Computed values

At the DFT-PBEsol level, CsBrF2 [Pnnm] (remark: doubtful) shows an effective mass of electrons of 2.33 m₀. At the DFT-PBEsol level, ordered Zn0.25Hg0.75S0.25Se0.25Te0.5 [Cm] shows a GH of 16.05 GPa, an isotropic Young's modulus in the Voigt–Reuss–Hill (VRH) scheme of 43.46 GPa, a Γ-point frequency of the computational cell's topmost phonon branch of 277.8 1/cm, an E_mix (ref. Hg4SSeTe2 and Zn4SSeTe2, both I-42m) of 2.610 meV atom⁻¹, a Poisson's ratio (Hill) of 0.354 and a speed of sound (longitudinal, polycrystalline) of 3.092 km/s. According to DFT-r2SCAN, MgZn5S2Te4 [P3m1] has an atomic volume of 26.2 Å^3/atom. At the WC level, LiMoOsAl [F-43m] (remark: without LO-TO splitting) shows a top zone-centre optical mode of 477 1/cm. According to DFT-HSE06, LaPt2Au [C2/m] has a calculated electronic band gap of 0.00 eV. At the PET-OMat-S (machine-learned potential) level, InGa2BSb3P [Cm] (+2% (010) biaxial strain) shows a lowest ω_opt(Γ) (< 0 if imaginary) of 35.08 1/cm. According to DFT (LDA), Pb3HgS2Te2 [P3m1] has a lowest ω_opt(Γ) (< 0 if imaginary) of 17.09 1/cm. At the HISS level, Sn4PbTe5 [I4] shows an atomic volume of 32.5 Å^3/atom. At the r2SCAN+SOC level, CaBi [P6_3/mmc] (+0.8% (0001) biaxial strain) shows an atomic volume of 35.2 Å^3/atom. According to DFT (LDA), VFe4AlSn2 [R-3m] has an electronic density of states near the Fermi level (within about 0.2 eV) of 0.503 states/eV per atom. At the DFT-PBEsol level, AuAgIn3Sn [Pmm2] shows an electronic density of states near the Fermi level (within about 0.2 eV) of 0.362 states/eV per atom. At the DFT-PBEsol level, Ruddlesden–Popper Sr3Ti2O7 [I4/mmm] (+0.75% shear strain between [100] and [001]) shows a calculated electronic band gap of 1.93 eV. When unstrained Sr3Ti2O7 (layered perovskite, I4/mmm) is measured, the band gap is 3.2 eV. According to PET-OMat-S (machine-learned potential), In2AlP3 [C2221] has a mean phonon thermal conductivity κph at a temperature of 300 K of 23.90 W/(m K) and a κl,avg (300 K, no isotope scattering) of 23.95 W/(m K). At the TASK level, ordered GaP0.25As0.25Sb0.5 [P3m1] (remark: doubtful: the gap is so narrow that the bands may be crossed or inverted) shows a calculated min. direct gap of 0.051 eV. According to DFT-r2SCAN, MgIn3Ga2O8 [Imm2] has a ΔHf of -1.95 eV/atom. At the DFT-PBEsol level, fluorite-type barium fluoride (initially fluorite-type) shows a ΔHf of -3.93 eV/atom. Measurements on it find a formation enthalpy of -286.9 kcal/mol (single crystal, 298 K). According to BLYP, ZrCo2As2 [I4/mmm] has a magnetic moment per atom of 0.26 μB per atom. At the MACE-MPA-0 (machine-learned potential) level, In5NP2As2 [R3m] shows an elastic modulus C44 of 21.18 GPa, a Poisson's ratio (Hill) of 0.335, a theoretical Vickers hardness (Hv, empirical model) of 3.669 GPa, a speed of sound (longitudinal, polycrystalline) of 4.335 km/s, a polycrystalline transverse sound velocity of 2.158 km/s and a θD from elastic constants of 245.1 K. According to DFT-r2SCAN, Ta2CrIr [P4/mmm] has a cell parameter a of 3.136 angstrom, a c-axis length of 6.244 angstrom, a D_calc of 16.39 g cm⁻³, a mean nearest-neighbour (NN) spacing of 2.687 angstrom, a d_min(Ta–first shell) of 2.662 angstrom and a longest Ta–neighbour distance in the first coordination sphere of 3.299 angstrom. According to PET-OMAD-S (machine-learned potential), Ta3Pd [Pm-3n] has a lowest ω_opt(Γ) (< 0 if imaginary) of 94.78 1/cm. At the DFT-PBEsol level, lutetium hafnate (Lu2Hf2O7) [C2/m] (lattice fixed to that of La2Hf2O7) (remark: without LO-TO splitting) shows a top zone-centre optical mode of 731 1/cm. According to AM05, Ga4N3As [P3m1] (+1.5% (10-10) biaxial strain) has an electronic density of states near the Fermi level (within about 0.2 eV) of 0.114 states/eV per atom. At the PBEsol+D3(BJ) level, SrCuAsF [P4/nmm] (+3.38% shear strain between [100] and [001]) shows an electronic density of states near the Fermi level (within about 0.2 eV) of 0.381 states/eV per atom. At the DFT (LDA) level, MgPtPdAl [F-43m] shows a ΔHf of -0.90 eV/atom. At the PET-OMat-S (machine-learned potential) level, Ir2CuAgAl4 [C222] shows a ΔHf of -0.59 eV/atom. At the DFT-HSE06 level, Pt2AgAu [P2/m] (-1% biaxial strain in the (001) plane) (remark: without LO-TO splitting) shows a top zone-centre optical mode of 208 1/cm. At the DFT-PBEsol level, LaOH [R-3m] (lattice fixed to that of AcOH) shows a lowest ω_opt(Γ) (< 0 if imaginary) of 88.22 1/cm, a mean electronic dielectric constant ε∞ of 4.639, a mean long-wavelength refractive index of 2.154 and an extraordinary minus ordinary refractive index of -0.001. At the SevenNet-0 (machine-learned potential) level, YPO2F2 [P-4m2] shows a ΔHf of -2.30 eV/atom. At the DFT-r2SCAN level, Fe4Al3Ge [P4/mmm] shows a calculated electronic band gap of 0.00 eV. At the DFT-r2SCAN level, TiNbMoIr [F-43m] shows a calculated electronic band gap of 0.00 eV. At the HSE06+D3 level, hafnium molybdate (HfMo2O8) [P-3m1] (-1.2% (0001) biaxial strain) shows an atomic volume of 16.3 Å^3/atom. According to DFT-HSE06, RbMgSbI6 [P312] (under 2 GPa pressure) has a calculated min. direct gap of 2.954 eV.